Calculated properties

Q: What does r2SCAN meta-GGA give for Ta5Fe4P4 (space group I4/m)?
A: The average Ta Bader charge is 1.08 e, the average Fe Bader charge is 0.16 e and the average P Bader charge is -1.50 e.

Q: What does r2SCAN+rVV10 give for La8Sn3Te4S (space group #166)?
A: The average La Bader charge is 1.54 e, the average Sn Bader charge is -1.79 e, the average Te Bader charge is -1.36 e and the average S Bader charge is -1.49 e.

Q: What does r2SCAN meta-GGA give for KTl (space group #194)?
A: The average K Bader charge is 0.71 e and the average Tl Bader charge is -0.71 e.

Q: What does r2SCAN meta-GGA give for Ca3Rh2Sb3 (space group Cmcm)?
A: The average Ca Bader charge is 1.39 e, the average Rh Bader charge is -1.05 e and the average Sb Bader charge is -0.69 e.

Q: What does r2SCAN meta-GGA give for Er3FeSi3 (space group #12)?
A: The average Er Bader charge is 1.45 e, the average Fe Bader charge is -0.35 e and the average Si Bader charge is -1.33 e.

Task: estimate the r2SCAN meta-GGA result for Mg14ZnSb (space group P-6m2).
Answer: average Zn Bader charge -2.61 e and average Sb Bader charge -2.75 e

Q: What does r2SCAN meta-GGA give for Sc3AsO7 (space group C2221)?
A: The average Sc Bader charge is 2.13 e, the average As Bader charge is 2.94 e and the average O Bader charge is -1.33 e.

Q: What does r2SCAN meta-GGA give for Ta4Ir5Al (space group #47)?
A: The average Ta Bader charge is 1.36 e, the average Ir Bader charge is -1.48 e and the average Al Bader charge is 1.96 e.